Calculated properties

As$_5$P [Aem2] by LDA => calculated band gap 0.0 eV
Li$_2$CuPS$_4$ [Aem2] by sX-LDA => calculated band gap 3.2 eV
cubic Cs$_2$NaAlF$_6$ [Fm$\bar{3}$m] by HSE06 => calculated band gap 9.0 eV
CaWO4 [I41/a], (101) surface, 4.7 Å film by HSE06 => calculated band gap 6.6 eV
(10$\bar{1}$0) ordered Na$_{0.5}$Li$_{0.5}$NbSe$_2$ surface [P$\bar{3}$m1], 15.1 Å slab by HSE06 => calculated band gap 0.0 eV
Y2ScAlO6 [P21/c], (010) surface, 11.1 Å film by HSE12 => calculated band gap 5.4 eV
LaPdIn$_2$, (001)-oriented film, thickness ≈ 11 Å by HISS => calculated band gap 0.0 eV
MnSnSe4 [P-1] by LDA => calculated band gap 0.0 eV
(010) BaCF surface [C2/m], 6.5 Å slab by r2SCAN => calculated band gap 3.4 eV
Cu$_2$HgGeSSe$_3$ [Cm] by LC-ωPBE => calculated band gap 5.2 eV
Au$_3$In, (001)-oriented film, approx. thickness 10 Å, Al instead of the outermost In by r2SCAN => calculated band gap 0.0 eV
Ta$_5$W$_4$ [I4/mmm] by HSE06 => calculated band gap 0.0 eV
(010) Sr$_3$Zn$_2$Sn$_4$ surface [C2/m], 9.3 Å slab by r2SCAN => calculated band gap 0.0 eV
TiTa2WN4 [P3m1], (11-20) surface, 4.3 Å film by HSE06 => calculated band gap 0.0 eV
(110) SrAsH surface [P2$_1$/m], 15.8 Å slab by HSE06 => calculated band gap 1.4 eV
Ba$_2$AgSi [R3m] by LDA => calculated band gap 0.0 eV